Calculations on an O atom (neighbours Ga at 1.82 Å (which has 3 O), Zn at 2.07 Å (4 O), Zn at 2.12 Å (5 O), In at 2.38 Å (6 O); 2.65 Å from the defect) at an O vacancy (charge +1; the missing O was bonded to 2 Ga and 1 Zn; nearest metals Ga at 1.8 Å, Ga at 2.0 Å, Zn at 2.5 Å, Zn at 3.1 Å and In at 3.3 Å) in a-InGaZnO$_4$ (cooling rate 270 K/ps) with LAK on r2SCAN geometries (remark: a learned potential made the glass; this form is never the stable one in HSE06) yield a site-projected s spin magnetisation (PAW sphere) of 0.005 electrons and an atomic p spin population (PAW sphere) of 0.082 electrons.